Relaxed structures from a DFT study of Ru(acac)2(CO)2 adsorbed on Ru(10-15) precovered with 5.9 NH per nm²

They can include metastable forms and reference structures, such as a clean host or a free molecule. Learned potentials proposed many of the starting structures, and made any amorphous part.

A slab (C12H24N10O6Ru101), relaxed in rev-vdW-DF2 with the first 50 atoms held:
153
Lattice="14.2115 0 0 -6.4626 11.9131 0 0 0 30" pbc="T T F"
Ru 7.378 0.919 6
Ru 6.086 3.301 6
Ru 4.793 5.684 6
Ru 3.501 8.067 6
Ru 2.208 10.449 6
Ru 0.273 0.148 6.134
Ru -1.02 2.53 6.134
Ru -2.312 4.913 6.134
Ru -3.605 7.296 6.134
Ru -4.897 9.678 6.134
Ru 4.793 1.058 6.803
Ru 3.501 3.441 6.803
Ru 2.208 5.824 6.803
Ru 0.916 8.206 6.803
Ru -0.377 10.589 6.803
Ru 11.899 0.287 6.937
Ru 10.607 2.67 6.937
Ru 9.314 5.053 6.937
Ru 8.022 7.435 6.937
Ru 6.729 9.818 6.937
Ru 2.208 1.198 7.607
Ru 0.916 3.581 7.607
Ru -0.377 5.963 7.607
Ru -1.669 8.346 7.607
Ru -2.962 10.729 7.607
Ru 9.314 0.427 7.741
Ru 8.022 2.81 7.741
Ru 6.729 5.192 7.741
Ru 5.437 7.575 7.741
Ru 4.144 9.957 7.741
Ru -0.377 1.338 8.411
Ru -1.669 3.72 8.411
Ru -2.962 6.103 8.411
Ru -4.254 8.485 8.411
Ru -5.547 10.868 8.411
Ru 6.729 0.567 8.544
Ru 5.437 2.949 8.544
Ru 4.144 5.332 8.544
Ru 2.852 7.714 8.544
Ru 1.559 10.097 8.544
Ru 11.25 1.477 9.214
Ru 9.957 3.86 9.214
Ru 8.665 6.242 9.214
Ru 7.372 8.625 9.214
Ru 6.08 11.008 9.214
Ru 4.144 0.706 9.348
Ru 2.852 3.089 9.348
Ru 1.559 5.471 9.348
Ru 0.267 7.854 9.348
Ru -1.026 10.237 9.348
Ru 8.683 1.614 9.991
Ru 7.38 4.006 9.991
Ru 6.089 6.402 10.012
Ru 4.8 8.784 10.013
Ru 3.494 11.16 9.992
Ru 1.564 0.847 10.108
Ru 0.267 3.238 10.131
Ru -1.049 5.619 10.149
Ru -2.329 7.977 10.124
Ru -3.604 10.355 10.121
Ru 6.065 1.756 10.783
Ru 4.777 4.145 10.797
Ru 3.489 6.512 10.783
Ru 2.196 8.914 10.802
Ru 0.911 11.294 10.786
Ru 13.191 0.978 10.914
Ru 10.585 5.727 10.947
Ru 9.314 8.131 10.92
Ru 7.998 10.524 10.907
Ru 11.864 3.378 10.96
Ru 3.437 1.869 11.583
Ru 0.861 6.687 11.55
Ru -0.422 9.032 11.582
Ru -1.732 11.427 11.624
Ru 9.269 3.482 11.726
Ru 2.192 4.249 11.656
Ru 7.964 5.87 11.727
Ru 10.602 1.176 11.789
Ru 6.678 8.271 11.768
Ru 5.438 10.626 11.817
Ru 0.97 1.993 12.348
Ru -4.257 11.555 12.293
Ru 6.748 3.67 12.423
Ru -0.258 4.505 12.414
Ru -2.932 9.205 12.396
Ru 7.913 1.316 12.536
Ru 5.405 5.971 12.541
Ru 4.075 8.341 12.5
Ru -1.657 6.87 12.579
Ru 2.759 10.764 12.616
Ru 9.927 6.938 13.122
Ru 8.633 9.361 13.093
Ru 7.416 11.716 13.148
Ru 12.665 2.168 13.178
N 4.393 11.685 13.191
Ru 5.481 1.398 13.316
Ru 4.255 3.821 13.331
Ru 11.159 4.598 13.27
Ru 0.322 11.023 13.327
Ru 2.949 6.168 13.414
Ru 1.646 8.585 13.351
N 6.644 9.783 13.384
N 1.461 4.759 13.539
N -1.328 3.942 13.989
N 0.124 1.471 14.114
C -3.748 8.711 14.221
H 6.143 9.539 14.249
H 4.73 11.803 14.156
N 7.085 0.831 14.341
H 1.567 4.055 14.288
C -0.79 7.339 14.265
N 3.267 7.888 14.324
N 4.604 5.476 14.374
N 1.841 10.287 14.371
H 7.852 5.703 14.544
N 4.763 2.549 14.698
C 8.859 6.016 14.846
O 0.283 7.64 14.777
C 9.825 4.897 14.938
O -4.491 9.486 14.911
H 0.542 1.64 15.037
H 8.485 3.226 15.049
H -1.089 4.201 14.958
O 11.103 5.267 15.235
Ru -2.561 7.298 15.224
H 7.405 0.96 15.308
H 4.897 5.66 15.341
H 3.557 8.04 15.297
H 2.122 10.454 15.345
H 5.31 2.795 15.537
H 6.81 7.502 15.549
H 10.147 2.853 15.579
C 9.358 3.618 15.594
C 8.867 6.975 15.936
O -1.96 9.152 15.891
H -0.838 11.387 16.24
C 7.557 7.593 16.353
H 9.07 3.828 16.642
O 9.913 7.331 16.554
H 7.716 8.647 16.62
O -1.456 6.442 16.768
C -1.219 9.389 16.907
H 7.179 7.065 17.245
C -1.051 10.862 17.183
C -0.736 7.056 17.629
H -2.002 11.266 17.564
C -0.606 8.446 17.745
H -0.261 11.057 17.919
H 0.791 5.611 17.995
C 0.02 6.151 18.567
H 0.014 8.827 18.555
H -0.663 5.398 18.986
H 0.503 6.705 19.381

A slab (C12H24N10O6Ru101), relaxed in rev-vdW-DF2 with the first 50 atoms held:
153
Lattice="14.2115 0 0 -6.4626 11.9131 0 0 0 30" pbc="T T F"
Ru 7.378 0.919 6
Ru 6.086 3.301 6
Ru 4.793 5.684 6
Ru 3.501 8.067 6
Ru 2.208 10.449 6
Ru 0.273 0.148 6.134
Ru -1.02 2.53 6.134
Ru -2.312 4.913 6.134
Ru -3.605 7.296 6.134
Ru -4.897 9.678 6.134
Ru 4.793 1.058 6.803
Ru 3.501 3.441 6.803
Ru 2.208 5.824 6.803
Ru 0.916 8.206 6.803
Ru -0.377 10.589 6.803
Ru 11.899 0.287 6.937
Ru 10.607 2.67 6.937
Ru 9.314 5.053 6.937
Ru 8.022 7.435 6.937
Ru 6.729 9.818 6.937
Ru 2.208 1.198 7.607
Ru 0.916 3.581 7.607
Ru -0.377 5.963 7.607
Ru -1.669 8.346 7.607
Ru -2.962 10.729 7.607
Ru 9.314 0.427 7.741
Ru 8.022 2.81 7.741
Ru 6.729 5.192 7.741
Ru 5.437 7.575 7.741
Ru 4.144 9.957 7.741
Ru -0.377 1.338 8.411
Ru -1.669 3.72 8.411
Ru -2.962 6.103 8.411
Ru -4.254 8.485 8.411
Ru -5.547 10.868 8.411
Ru 6.729 0.567 8.544
Ru 5.437 2.949 8.544
Ru 4.144 5.332 8.544
Ru 2.852 7.714 8.544
Ru 1.559 10.097 8.544
Ru 11.25 1.477 9.214
Ru 9.957 3.86 9.214
Ru 8.665 6.242 9.214
Ru 7.372 8.625 9.214
Ru 6.08 11.008 9.214
Ru 4.144 0.706 9.348
Ru 2.852 3.089 9.348
Ru 1.559 5.471 9.348
Ru 0.267 7.854 9.348
Ru -1.026 10.237 9.348
Ru 8.671 1.612 9.992
Ru 7.39 4.012 10.041
Ru 6.087 6.381 10.005
Ru 4.803 8.755 10.02
Ru 1.564 0.858 10.114
Ru 0.264 3.222 10.129
Ru -1.02 5.598 10.12
Ru -2.329 8.008 10.139
Ru -3.6 10.363 10.138
Ru 3.513 11.172 10.056
Ru 6.088 1.755 10.791
Ru 4.776 4.15 10.79
Ru 3.49 6.53 10.77
Ru 2.177 8.899 10.791
Ru 0.919 11.284 10.797
Ru 13.163 0.976 10.939
Ru 11.898 3.378 10.923
Ru 10.566 5.734 10.949
Ru 9.321 8.141 10.936
Ru 8.007 10.503 10.938
Ru 3.444 1.868 11.613
Ru 2.143 4.251 11.593
Ru 0.847 6.641 11.565
Ru -0.427 9.002 11.59
Ru -1.726 11.406 11.594
Ru 5.411 10.622 11.745
Ru 10.655 1.103 11.793
Ru 9.279 3.519 11.835
Ru 8.025 5.853 11.837
Ru 6.713 8.314 11.828
Ru -1.671 6.784 12.346
Ru -4.261 11.581 12.306
Ru 1 2.046 12.367
Ru -0.319 4.473 12.364
Ru -2.874 9.242 12.36
Ru 6.603 3.599 12.534
Ru 4.027 8.399 12.454
Ru 2.829 10.719 12.515
Ru 7.925 1.171 12.615
Ru 5.265 6.001 12.634
N 9.597 2.043 13.198
Ru 12.678 2.24 13.212
Ru 11.272 4.604 13.186
Ru 2.807 6.136 13.2
N 6.934 6.859 13.195
Ru 10.027 6.943 13.208
Ru 8.709 9.418 13.217
Ru 0.173 10.97 13.246
Ru 7.384 11.696 13.185
Ru 5.494 1.451 13.347
Ru 4.176 3.824 13.345
Ru 1.506 8.525 13.329
N 9.293 5.047 13.427
N 6.68 9.804 13.406
N -3.824 8.71 14.048
N 0.115 1.472 14.085
N -1.277 4.053 14.092
H 9.874 2.212 14.172
H 7.254 7.047 14.155
H 8.757 4.751 14.253
H 6.157 9.549 14.254
N 7.07 0.651 14.353
N 5.75 3.144 14.365
N 4.302 5.582 14.377
O -0.95 7.08 14.372
C 0.09 7.737 14.467
O 3.092 10.592 14.839
H -3.344 8.905 14.937
C 2.224 9.725 14.877
H -2.45 11.867 14.934
H 0.541 1.65 15.002
H -0.864 4.359 14.984
H 7.372 0.771 15.33
H 6.048 3.294 15.336
H 4.617 5.769 15.335
O -0.622 10.203 15.489
Ru 0.862 8.809 15.914
C -2.384 11.677 16.022
H -3.198 10.971 16.264
C -1.065 11.044 16.37
H 2.911 4.616 16.477
O 2.115 7.308 16.545
H 3.902 0.696 16.574
H -2.708 6.18 17.018
C 1.686 6.249 17.128
O -0.707 8.043 17.089
C 2.75 5.21 17.394
C 0.364 5.953 17.503
C -0.738 6.829 17.477
H 3.696 5.707 17.649
C -0.443 11.376 17.579
O 1.378 9.82 17.692
H 0.194 4.967 17.935
C -2.091 6.333 17.92
H 5.521 0.232 18.169
H 2.464 4.528 18.204
C 0.715 10.801 18.156
H -2.036 5.388 18.475
H -2.587 7.099 18.531
H 2.271 11.698 19.318
C 1.233 11.363 19.458
H 7.091 0.285 19.829
H 1.253 10.563 20.213

A slab (C12H24N10O6Ru101), relaxed in rev-vdW-DF2 with the first 50 atoms held:
153
Lattice="14.2115 0 0 -6.4626 11.9131 0 0 0 30" pbc="T T F"
Ru 7.378 0.919 6
Ru 6.086 3.301 6
Ru 4.793 5.684 6
Ru 3.501 8.067 6
Ru 2.208 10.449 6
Ru 0.273 0.148 6.134
Ru -1.02 2.53 6.134
Ru -2.312 4.913 6.134
Ru -3.605 7.296 6.134
Ru -4.897 9.678 6.134
Ru 4.793 1.058 6.803
Ru 3.501 3.441 6.803
Ru 2.208 5.824 6.803
Ru 0.916 8.206 6.803
Ru -0.377 10.589 6.803
Ru 11.899 0.287 6.937
Ru 10.607 2.67 6.937
Ru 9.314 5.053 6.937
Ru 8.022 7.435 6.937
Ru 6.729 9.818 6.937
Ru 2.208 1.198 7.607
Ru 0.916 3.581 7.607
Ru -0.377 5.963 7.607
Ru -1.669 8.346 7.607
Ru -2.962 10.729 7.607
Ru 9.314 0.427 7.741
Ru 8.022 2.81 7.741
Ru 6.729 5.192 7.741
Ru 5.437 7.575 7.741
Ru 4.144 9.957 7.741
Ru -0.377 1.338 8.411
Ru -1.669 3.72 8.411
Ru -2.962 6.103 8.411
Ru -4.254 8.485 8.411
Ru -5.547 10.868 8.411
Ru 6.729 0.567 8.544
Ru 5.437 2.949 8.544
Ru 4.144 5.332 8.544
Ru 2.852 7.714 8.544
Ru 1.559 10.097 8.544
Ru 11.25 1.477 9.214
Ru 9.957 3.86 9.214
Ru 8.665 6.242 9.214
Ru 7.372 8.625 9.214
Ru 6.08 11.008 9.214
Ru 4.144 0.706 9.348
Ru 2.852 3.089 9.348
Ru 1.559 5.471 9.348
Ru 0.267 7.854 9.348
Ru -1.026 10.237 9.348
Ru 8.672 1.609 9.999
Ru 7.391 4.011 10.036
Ru 6.082 6.385 10.013
Ru 4.808 8.751 10.022
Ru 3.508 11.17 10.03
Ru 1.557 0.854 10.119
Ru 0.266 3.225 10.133
Ru -1.012 5.599 10.118
Ru -2.331 8.013 10.128
Ru -3.597 10.36 10.142
Ru 6.084 1.747 10.793
Ru 4.78 4.144 10.78
Ru 3.496 6.515 10.809
Ru 2.173 8.9 10.797
Ru 0.925 11.289 10.787
Ru 13.16 0.98 10.938
Ru 11.9 3.382 10.924
Ru 10.57 5.737 10.943
Ru 9.324 8.144 10.935
Ru 7.999 10.501 10.937
Ru 3.436 1.849 11.608
Ru 2.162 4.254 11.6
Ru 0.852 6.661 11.583
Ru -0.417 8.988 11.617
Ru -1.714 11.426 11.602
Ru 10.65 1.099 11.8
Ru 9.291 3.533 11.826
Ru 8.036 5.857 11.836
Ru 6.702 8.307 11.83
Ru 5.389 10.62 11.761
Ru -1.667 6.795 12.302
Ru -4.263 11.577 12.311
Ru 1.001 2.044 12.377
Ru -0.308 4.495 12.361
Ru -2.851 9.249 12.375
Ru 6.614 3.584 12.483
Ru 4.037 8.437 12.461
Ru 2.802 10.686 12.494
Ru 7.891 1.186 12.655
Ru 5.279 5.926 12.655
N 9.583 2.055 13.19
Ru 12.679 2.238 13.206
Ru 4.109 3.777 13.237
Ru 11.282 4.639 13.196
N 6.929 6.85 13.196
Ru 10.058 6.942 13.211
Ru 8.696 9.414 13.207
Ru 7.376 11.7 13.18
Ru 5.449 1.42 13.277
Ru 2.852 6.116 13.337
Ru 1.547 8.632 13.321
Ru 0.28 10.918 13.25
N 9.287 5.051 13.429
N 6.685 9.805 13.406
N -3.842 8.733 14.04
N 0.112 1.47 14.09
N -1.265 4.052 14.077
H 9.869 2.259 14.154
H 7.263 7.034 14.152
H 8.771 4.763 14.271
H 6.18 9.535 14.257
N 6.943 0.651 14.393
N 4.41 5.377 14.417
N 1.987 7.319 14.624
H -3.423 8.96 14.949
H 0.546 1.638 15.005
H -0.85 4.317 14.978
H 7.219 0.78 15.372
H 4.741 5.534 15.375
H 4.499 8.686 15.355
H 11.369 1.49 15.613
H 2.266 7.51 15.596
H 4.761 11.116 15.617
H 6.016 8.517 16.298
H 9.864 2.041 16.433
C 4.916 8.582 16.372
C 10.877 1.631 16.589
C 4.539 11.041 16.684
H 4.554 7.649 16.823
H 11.436 2.372 17.176
C 4.54 9.754 17.246
C 10.777 0.338 17.36
O 4.282 9.457 18.464
O 10.477 0.497 18.596
O 0.856 10.655 19.445
H 8.428 10.577 19.642
C 1.993 10.725 19.64
Ru 3.831 10.852 19.934
O 5.888 11.028 20.074
C 8.103 10.559 20.692
C 6.632 10.237 20.754
H -5.942 11.569 21.097
O 3.813 9.212 21.175
C 9.988 0.117 21.347
H 8.713 9.841 21.251
C 6.195 9.14 21.513
C 4.874 8.687 21.666
H 4.241 6.651 21.815
H 6.964 8.567 22.027
O 9.804 0.843 22.226
C 4.611 7.446 22.48
H 5.509 7.09 22.996
H 3.819 7.647 23.214

A slab (H10N10Ru100), relaxed in rev-vdW-DF2 with the first 50 atoms held:
120
Lattice="14.2115 0 0 -6.4626 11.9131 0 0 0 30" pbc="T T F"
Ru 7.378 0.919 6
Ru 6.086 3.301 6
Ru 4.793 5.684 6
Ru 3.501 8.067 6
Ru 2.208 10.449 6
Ru 0.273 0.148 6.134
Ru -1.02 2.53 6.134
Ru -2.312 4.913 6.134
Ru -3.605 7.296 6.134
Ru -4.897 9.678 6.134
Ru 4.793 1.058 6.803
Ru 3.501 3.441 6.803
Ru 2.208 5.824 6.803
Ru 0.916 8.206 6.803
Ru -0.377 10.589 6.803
Ru 11.899 0.287 6.937
Ru 10.607 2.67 6.937
Ru 9.314 5.053 6.937
Ru 8.022 7.435 6.937
Ru 6.729 9.818 6.937
Ru 2.208 1.198 7.607
Ru 0.916 3.581 7.607
Ru -0.377 5.963 7.607
Ru -1.669 8.346 7.607
Ru -2.962 10.729 7.607
Ru 9.314 0.427 7.741
Ru 8.022 2.81 7.741
Ru 6.729 5.192 7.741
Ru 5.437 7.575 7.741
Ru 4.144 9.957 7.741
Ru -0.377 1.338 8.411
Ru -1.669 3.72 8.411
Ru -2.962 6.103 8.411
Ru -4.254 8.485 8.411
Ru -5.547 10.868 8.411
Ru 6.729 0.567 8.544
Ru 5.437 2.949 8.544
Ru 4.144 5.332 8.544
Ru 2.852 7.714 8.544
Ru 1.559 10.097 8.544
Ru 11.25 1.477 9.214
Ru 9.957 3.86 9.214
Ru 8.665 6.242 9.214
Ru 7.372 8.625 9.214
Ru 6.08 11.008 9.214
Ru 4.144 0.706 9.348
Ru 2.852 3.089 9.348
Ru 1.559 5.471 9.348
Ru 0.267 7.854 9.348
Ru -1.026 10.237 9.348
Ru 8.67 1.614 9.996
Ru 7.394 4.012 10.044
Ru 6.084 6.38 10.013
Ru 4.805 8.754 10.017
Ru 3.511 11.167 10.026
Ru 1.563 0.858 10.114
Ru 0.265 3.226 10.131
Ru -1.014 5.598 10.122
Ru -2.332 8.012 10.136
Ru -3.6 10.359 10.136
Ru 6.092 1.748 10.791
Ru 4.78 4.15 10.791
Ru 3.493 6.522 10.774
Ru 2.181 8.899 10.778
Ru 0.916 11.287 10.776
Ru 13.161 0.974 10.939
Ru 11.898 3.38 10.927
Ru 10.565 5.734 10.945
Ru 9.321 8.141 10.937
Ru 8 10.502 10.936
Ru 3.448 1.864 11.618
Ru 2.148 4.255 11.59
Ru 0.841 6.663 11.603
Ru -0.42 8.989 11.604
Ru -1.721 11.404 11.593
Ru 5.406 10.629 11.746
Ru 10.648 1.092 11.798
Ru 9.288 3.524 11.84
Ru 8.031 5.856 11.843
Ru 6.705 8.306 11.829
Ru -1.67 6.797 12.31
Ru -4.257 11.579 12.305
Ru 1.001 2.049 12.365
Ru -0.306 4.49 12.375
Ru -2.855 9.249 12.376
Ru 6.61 3.585 12.539
Ru 3.99 8.413 12.469
Ru 2.791 10.687 12.475
Ru 7.93 1.156 12.636
Ru 5.265 5.99 12.644
N 9.599 2.045 13.202
Ru 12.676 2.234 13.205
Ru 11.282 4.636 13.197
Ru 2.802 6.163 13.22
N 6.931 6.854 13.198
Ru 10.059 6.941 13.217
Ru 1.576 8.57 13.22
Ru 8.694 9.419 13.208
Ru 0.252 10.909 13.22
Ru 7.382 11.698 13.182
Ru 5.492 1.435 13.342
Ru 4.19 3.792 13.338
N 9.294 5.053 13.431
N 6.679 9.807 13.403
N -3.847 8.732 14.043
N 0.116 1.473 14.08
N -1.272 4.041 14.085
H 9.889 2.229 14.17
H 7.254 7.04 14.158
H 6.15 9.545 14.244
H 8.765 4.759 14.262
N 7.026 0.571 14.379
N 5.765 3.125 14.37
N 4.277 5.548 14.386
H 0.551 1.65 14.993
H -0.859 4.299 14.989
H -3.431 8.961 14.952
H 7.327 0.765 15.34
H 6.058 3.291 15.34
H 4.604 5.683 15.349
